DFT results

| Crystal | Symmetry | System | Functional | Remark | Result |
|---|---|---|---|---|---|
| monoclinic Ga2O3 | - | H interstitial complexed with N incorporated on the O sublattice (H(i)–N(O)), on the O site with 3 Ga neighbours at a mean 1.87 Å, net spin 1 μB at charge +1 and 0 μB at charge 0, in a metastable form at charge 0 | DFT-r2SCAN | one charge is never the lowest (negative U); such energies were too low in their lab check | vertical photoluminescence energy for electron capture at charge +1 0.18 eV; vertical photoionization energy for electron emission from charge state 0 2.22 eV |
| monoclinic HfO2 | - | Si incorporated on the Hf sublattice complexed with C incorporated on the O sublattice (Si(Hf)–C(O)), on the O site with 3 Hf neighbours at a mean 2.08 Å, net spin 1 μB at charge +3 and 0 μB at charge +2 | DFT-r2SCAN | it has rearranged away from the named sites; the host also self-traps holes; such energies were too low in their lab check | photon energy of vertical emission on hole capture at charge +2, if radiative 0.52 eV; vertical optical ionization energy, hole to the valence band, initial charge state +3 3.20 eV |
| ordered Hf0.5Zr0.5O2 | Pc | H interstitial complexed with Y incorporated on the Zr sublattice (H(i)–Y(Zr)), net spin 0 μB at charge 0 and 1 μB at charge -1 | DFT-r2SCAN | one charge is never the lowest (negative U); one charge would lose its carrier to a band; the host also self-traps holes; such energies were too low in their lab check | photon energy of vertical emission on hole capture at charge -1, if radiative 3.41 eV |
| 4H-SiC | P63mc | interstitial Ru, net spin 1 μB at charge -1 and 0 μB at charge -2 | DD-r2SCAN | such values missed their lab check | vertical photoluminescence energy for electron capture at charge -1 0.28 eV; vertical photoionization energy for electron emission from charge state -2 1.40 eV; photon energy of vertical emission on hole capture at charge -2, if radiative 2.10 eV; vertical optical ionization energy, hole to the valence band, initial charge state -1 3.23 eV |
| c-Si | - | Ga at a substitutional site complexed with Au at a substitutional site (Ga(Si)–Au(Si)), net spin 1 μB at charge +1 and 2 μB at charge 0 | DFT-r2SCAN | the spin is unsure; such energies were too low in their lab check | vertical photoluminescence energy for electron capture at charge +1 0.64 eV; vertical photoionization energy for electron emission from charge state 0 0.70 eV; photon energy of vertical emission on hole capture at charge 0, if radiative 0.07 eV; vertical optical ionization energy, hole to the valence band, initial charge state +1 0.14 eV |
| m-ZrO2 | - | C interstitial (C(i)), net spin 1 μB at charge +1 and 0 μB at charge 0 | DD-r2SCAN | one charge is never the lowest (negative U); the host also self-traps holes; such values missed their lab check | photon energy of vertical emission on hole capture at charge 0, if radiative 2.64 eV; vertical optical ionization energy, hole to the valence band, initial charge state +1 5.49 eV |